First-principles data

Ga2O3 with an amorphous structure, Ga atom (bonded to 5 O; 2.10 Å from the defect) at an O vacancy (charge +2; the missing O was bonded to 4 Ga; nearest metals Ga at 2.1 Å, Ga at 2.1 Å, Ga at 2.3 Å, Ga at 2.4 Å and Ga at 3.1 Å) by r2SCAN (remark: not checked against measurements; a learned potential made the glass; without the cell's charged background, about 0.2 eV higher per unit of positive charge; with the core hole its sign may differ) => initial-state contribution to the Ga 1s binding energy shift from the average over Ga atoms in the defect-free film 0.71 eV, defect-induced initial-state shift in the Ga 1s binding energy of the same atom 0.29 eV